Calculations on Li₂InCl₃ in Immm with PBEsol yield an atomic volume of 21.6 Å^3/atom.